Simulation summary

wurtzite GaN (P63mc), gallium-site lithium adjacent to gallium-site aluminum (Li_Ga–Al_Ga), charge -1, spin 1/2, about C1 symmetry, nucleus: Ga with 4 N at 1.93 to 1.96 Å, 1.94 Å from the atom with the most spin, the higher in isotropic coupling's size of 2 such by DD-PBE0 on HSE06 geometries (remark: the isotropic part lacks core polarization) → ⁶⁹Ga isotropic hyperfine coupling -88.6 MHz, axial hyperfine coupling constant b of ⁶⁹Ga (with A∥ = a + 2b) 0.57 MHz